DFT results

When WMoO6 (P4cc, No. 103) is calculated with r2SCAN meta-GGA (remark: doubtful), the harmonic average of the effective mass of holes over crystal directions is 1.548 m_e.
We ran PW91 on Ba2SrTi3O9 (Cmmm) (remark: doubtful) and found that its harmonic average of the effective mass of holes over crystal directions is 1.154 m_e.
When ZrTiO4 (P-4m2, No. 115) is calculated with TPSS (remark: doubtful), the harmonic average of the effective mass of holes over crystal directions is 1.165 m_e.
We ran DFT (PBEsol) on low quartz (SiO2) (+1.5% biaxial strain in the (11-20) plane) (remark: doubtful) and found that its harmonic average of the effective mass of holes over crystal directions is 3.665 m_e.